## (C3H3N3)2(I2) [P-1, no. 2]
DFT-r2SCAN results
theoretical E_gap: 2.4 eV

## Mn3Fe3GeP2 [P-62m, no. 189]
DFT-PBE results
volumetric mass density: 7.17 g/cm^3
E_compound − E_competing phases: 36 meV per atom
crystal binding energy relative to isolated atoms: 4.50 eV atom⁻¹
D(E_F): 0.54 per eV per atom

## Cs3Au2Cl [Cmcm]
r2SCAN+rVV10 results
average volume per atom: 39 Å^3/atom

## Cu3Fe4ThO12 [Im-3, no. 204]
DFT-r2SCAN results
magnetic moment: 0.7 μ_B/atom